Calculated properties

## bismuth indium chromium oxide BiInCr2O6 (R3)
PBE+U results
magnetic moment per atom: 0.60 Bohr magnetons per atom

## TiSiC2 (P63mc)
DFT (PBEsol) results
calculated density: 3.594 g/cc
nearest-neighbor distance averaged over all atoms: 1.913 Å
a: 3.222 Å
cell length c: 10.28 Å
mean bond length between the Ti site and its 4 nearest neighbours: 2.001 Å

## ordered Ta0.5Nb0.5P (C2), +1% (010) biaxial strain
DFT (LDA) results
strain energy per atom: 3.995 meV per atom
average of the two in-plane principal stresses (tension taken as positive): 4.157 GPa

## Pb2HfTiO6 (P4mm)
PBE0 results
calculated bandgap energy: 4.49 eV

## strontium gold manganese arsenide SrAuMnAs2 (I-4m2)
SevenNet-0 (machine-learned potential) results
remark: without LO-TO splitting
maximum zone-center phonon frequency (no LO-TO splitting): 153 cm⁻¹

## LaPd3Se4 (Pm-3n), +0.75% biaxial strain in the (110) plane
DFT (PBE) results
strain energy per atom: 0.809 meV per atom
average of the two in-plane principal stresses (tension taken as positive): 0.782 GPa

## zinc-blende InAs (F-43m), +2% uniaxial strain along [001], other dimensions held
PBE+D3 results
strain energy per atom: 1.228 meV per atom
tension-positive uniaxial stress: 1.464 GPa

## Ti2CN (R-3m), -2.4% uniaxial strain along [1-100]
PET-OMat-S (machine-learned potential) results
strain energy per atom: 7.902 meV per atom
tension-positive uniaxial stress: -10.68 GPa

## hafnium niobium germanide HfNb3Ge4 (Pmmn)
MACE-MPA-0 (machine-learned potential) results
minimum optical phonon frequency ω_min at the Γ point (imaginary modes negative): -53.64 cm⁻¹

## Mg3Cd (P63/mmc)
DFT (PBE) results
a: 6.312 Å
cell length c: 5.066 Å
calculated density: 3.521 g/cc
nearest-neighbor distance averaged over all atoms: 3.112 Å
measured: a = 6.31 Å (hP8)

## calcium gallium tin oxide CaGa2SnO6 (R-3), at p = 3 GPa
DFT (PBEsol) results
mean atomic volume: 12.6 Å^3/atom

## ordered In0.5Ga0.5ClBr (C2/m)
DFT (PBE) results
calculated bandgap energy: 1.83 eV

## ordered MgS0.5Te0.5 (P3m1)
DFT (PBEsol) results
VRH shear modulus G: 13.69 GPa
E_VRH: 37.19 GPa
C11: 64.91 GPa
C12: 36.23 GPa
C13: 31.85 GPa

## ordered Ge0.25Sn0.75O (P4mm), constrained to the CdSn3O4 lattice
vdW-DF-cx results
electron band mass: 0.30 mₑ

## BP, nanosheet
DFT (PBE) results
minimum optical phonon frequency ω_min at the Γ point (imaginary modes negative): 298.6 cm⁻¹

## Li6CS (P-6m2), -1.5% (0001) biaxial strain
DFT (PBEsol) results
D(E) averaged from about 0.2 eV below to about 0.2 eV above EF: 0.115 states/eV per atom
strain energy per atom: 2.391 meV per atom
average of the two in-plane principal stresses (tension taken as positive): -1.976 GPa